Computed values

r²SCAN gives YbBiO4 (P2/c) a mean Bader charge (Yb) of 2.23 e, a mean Bader charge (Bi) of 2.55 e and a mean Bader charge (O) of -1.19 e.
r²SCAN gives Ca5ScMg6 (Immm) a mean Bader charge (Ca) of 1.20 e, a mean Bader charge (Sc) of 0.68 e and a mean Bader charge (Mg) of -1.11 e.
r²SCAN gives HfGe2 (P6222) a mean Bader charge (Hf) of 1.43 e and a mean Bader charge (Ge) of -0.71 e.
r²SCAN gives NaTl2RhF6 (Fm-3m) a mean Bader charge (Na) of 0.91 e, a mean Bader charge (Tl) of 0.89 e, a mean Bader charge (Rh) of 1.65 e and a mean Bader charge (F) of -0.72 e.